formula	symmetry	case	theory	remark	result
Zn11NiMg	P-1	point defect Ga_{Zn} (next to 10 Zn), 1 of 22 replaced	r2SCAN	-	N(E) within ~0.4 eV of E_F 0.289 states/eV per atom
NiNb3Se6	P6322	point defect Ga_{Ni}, 1 of 4 replaced	BEEF-vdW	not the ground state; doubtful: it includes the strain energy of another functional's geometry	ΔE_sub -0.46 eV
CrInO3(001) surface	Pnma	10.3 Å thin film	r2SCAN	not the ground state	CBM depth below vacuum 4.18 eV
angelellite (Fe4As2O11)	P-1	-	PBEsol	not the ground state	net spin moment 1.05 μB per atom
CoSrGe2	R-3m	-	PBEsol+DMFT	-	largest paramagnetic-state d-shell local moment at long times 0.294 Bohr magnetons; highest instantaneous on-site magnetic moment of the d electrons 1.373 Bohr magnetons; quasiparticle mass renormalisation 1.438
YAg2Si2	I4/mmm	neutral Si interstitial, 25-atom cell	r2SCAN	-	N(E) within ~0.4 eV of E_F 0.222 states/eV per atom
L12 Ir3V(311) surface	-	3.4 Å thin film	LDA	-	N(E) within ~0.2 eV of E_F 1.459 states/eV per atom
ScCaSb	P4/nmm	neutral point defect V_{Sc}, 24 atoms per supercell	HSE06	-	N(E) within ~0.4 eV of E_F 0.520 states/eV per atom
InPdPtY	P63mc	neutral point defect V_{Pt}, 32 atoms per supercell	r2SCAN	-	N(E) within ~0.4 eV of E_F 0.511 states/eV per atom
PdSi2P3	Imm2	-	r2SCAN	-	N(E) within ~0.4 eV of E_F 0.137 states/eV per atom
Mn4FePtNi4	P4/m	-	HSE06	-	N(E) within ~0.2 eV of E_F 0.258 states/eV per atom; spin polarisation in the vicinity of the Fermi level -17.66 %; maximum atom-resolved spin moment 4.015 Bohr magnetons
ZrMo3Hf2Ta2C4N4	C2/m	-	PET-MAD-S 1.6 (machine-learned potential)	-	Θ_D (elastic) 504.8 K